Calculated properties

Formula, Case, Theory, Remark, Result
"thermal ALD of NiAl on Al/Ni-terminated NiAl(110) from Ni(tmeda)Cl2, then Al(CH3)2Cl, then H2", "doses: 10 Pa for 2 s then 100 Pa for 10 s then 100 Pa for 10 s, with 5 s purges, tmeda: tetramethylethylenediamine", a mean-field microkinetic model on optB88-vdW//rev-vdW-DF2 (worse than guessing on published processes), "this model missed its lab check; the model has no sink for the precursor's carbon, so any that stays limits growth; no growth of NiAl, with solid C favoured; that may be false, as this functional puts deposition too far uphill; not yet steady; a gap in growth may be false, as a full layer can jam in the model", net growth per cycle (GPC) of Al at 200 °C 0.00 atoms/nm²
"thermal ALD recipe for RuAl with RuF5 dosed before Al(CH3CH(CH2)CH3)3 on (110)-oriented, Al/Ru-terminated RuAl", "doses: 10 Pa for 2 s then 100 Pa for 10 s, with 5 s purges", a mean-field microkinetic model on optB88-vdW//rev-vdW-DF2 (worse than guessing on published processes), "this model missed its lab check; no growth of RuAl, with solid AlF3 favoured; that may be false, as this functional puts deposition too far uphill; the co-reactant alone keeps depositing its own metal; the outcome rests on a by-product's vapour pressure, which is very unsure", net growth per cycle (GPC) of Al at 400 °C 0.00 atoms/nm²; net growth per cycle (GPC) of Ru at 400 °C 0.00 atoms/nm²
"thermal ALD of CuAl on Al/Cu-terminated η2-CuAl(001) (axes b < c < a) from Cu(hfac)2, then Al(N(CH3)2)3, then H2", "doses: 10 Pa for 2 s then 100 Pa for 10 s then 100 Pa for 10 s, with 5 s purges, hfac: hexafluoroacetylacetonate", a mean-field microkinetic model on r²SCAN+rVV10//rev-vdW-DF2 (worse than guessing on published processes), "this model missed its lab check; the precursor already loosens a ligand as it lands; the model has no sink for the precursor's carbon, so any that stays limits growth; saturation is unsure, as dense layers rebuild the surface; no growth of CuAl, with solid Al2O3 favoured; that may be false, as this functional puts deposition too far uphill", net growth per cycle (GPC) of Al at 100 °C 0.00 atoms/nm²; net growth per cycle (GPC) of Cu at 100 °C 0.00 atoms/nm²
"thermal ALD of Ni2Al3 on Al-terminated Ni2Al3(10-11) from NiCp2, then AlI3, then H2", "doses: 10 Pa for 2 s then 100 Pa for 10 s then 100 Pa for 10 s, with 5 s purges", a mean-field microkinetic model on rev-vdW-DF2 (worse than guessing on published processes), "this model missed its lab check; the model has no sink for the precursor's carbon, so any that stays limits growth; no growth of Ni2Al3, with solid C favoured; that may be false, as this functional puts deposition too far uphill", net growth per cycle (GPC) of Al at 200 °C 0.00 atoms/nm²; net growth per cycle (GPC) of Ni at 200 °C 0.00 atoms/nm²; net growth per cycle (GPC) of Al at 400 °C 0.0095 atoms/nm²; net growth per cycle (GPC) of Ni at 400 °C 0.0095 atoms/nm²
"thermal ALD of Al3Ta on Al-terminated Al3Ta(110) from TaCp(CO)4, then AlH(CH3)2", "doses: 10 Pa for 2 s then 100 Pa for 10 s, with 5 s purges", a mean-field microkinetic model on optB88-vdW//rev-vdW-DF2 (worse than guessing on published processes), "this model missed its lab check; the model has no sink for the precursor's carbon, so any that stays limits growth; the cycles deposit an excess of the co-reactant's metal, with solid Al4C3 favoured; the co-reactant alone keeps depositing its own metal", net growth per cycle (GPC) of Al at 300 °C 46 atoms/nm²
"thermal ALD of Al3Sc on Al/Sc-terminated Al3Sc(111) from ScCp2Cl, then Al(CH3)2Cl, then H2", "doses: 10 Pa for 2 s then 100 Pa for 10 s then 100 Pa for 10 s, with 5 s purges", a mean-field microkinetic model on rev-vdW-DF2 (worse than guessing on published processes), "this model missed its lab check; the model has no sink for the precursor's carbon, so any that stays limits growth; saturation is unsure, as dense layers rebuild the surface; no growth of Al3Sc, with solid C favoured; that may be false, as this functional puts deposition too far uphill", net growth per cycle (GPC) of Al at 300 °C 0.16 atoms/nm²; net growth per cycle (GPC) of Sc at 300 °C 0.00 atoms/nm²
"thermal ALD of CuAl2 on Al/Cu-terminated θ-CuAl2(101) from [CuCl]3, then Al(C2H5)3", "doses: 10 Pa for 2 s then 100 Pa for 10 s, with 5 s purges", a mean-field microkinetic model on RPBE//rev-vdW-DF2 (worse than guessing on published processes), "this model missed its lab check; growth may be false or begin too cold, as the functionals may put it too far downhill; growth from the precursor alone may be false; saturation is unsure, as dense layers rebuild the surface; growth, off the film's composition; the amount may depend on the film's assumed reach; the co-reactant alone keeps depositing its own metal", net growth per cycle (GPC) of Al at 400 °C 2.9 atoms/nm²; net growth per cycle (GPC) of Cu at 400 °C 13 atoms/nm²